Computed values

VMo2TaS8 (space group P3m1), neutral S vacancy (site 6 of 8), 36-atom cell; r²SCAN; DOS within ~0.4 eV of EF: 0.226 states/eV per atom; highest spin moment of any atom: 0.968 μ_B
Ba₂Pd₄SnSb₃ (space group C222, orthorhombic), Ni dopant on a Pd site (Ni_Pd) (site 2 of 3), 1 in 12; PET-OMat-S (machine-learned potential); energy of substitution: 0.72 eV
Ga2PAs (space group P21/m), (010) surface, 17.6 Å film; WC; E_vac − E_CBM: 4.26 eV
TiMn₂Ga₃, (100)-oriented slab, about 8 Å thick ({110} on the underlying tetragonal axes); r²SCAN (remark: doubtful); computed E_gap: 0.00 eV
K2LiInAs2 (space group Cmce), (110) surface, 9.9 Å film; HSEsol; computed E_gap: 1.30 eV
Ce₂Ni₂Al₃Si₅ (space group Cm, monoclinic); HSEsol+SOC; computed E_gap: 0.00 eV
Ti₄O₅ (space group I4/m, tetragonal); AM05; DOS within ~0.4 eV of EF: 0.478 states/eV per atom
2H-tungsten ditelluride; rVV10; VRH shear modulus G: 29.01 GPa; polycrystalline Young's modulus (Hill): 70.36 GPa; elastic stiffness constant C11: 121.5 GPa; elastic stiffness constant C12: 25.96 GPa; elastic stiffness constant C13: 14.17 GPa; elastic stiffness constant C33: 50.95 GPa [measured: WTe2 (Pmn21): Young's modulus 149.1 GPa (monolayer)]